- CrScC2 (space group #194): DFT (r2SCAN) calculated density 4.83 g/cm³, formation energy with respect to competing phases 3 meV atom⁻¹, atomization energy per atom 6.07 eV per atom, N(E_F) 0.37 per eV per atom
- Ba3CdNb2O9 (space group P-3m1): DFT (r2SCAN) V/N 14.6 Å^3/atom
- HgY3Te2 (space group #71): r2SCAN+rVV10 bulk modulus B_0 65 GPa
- CuKSe2 (space group #47): rev-vdW-DF2 ΔE_f -0.56 eV per atom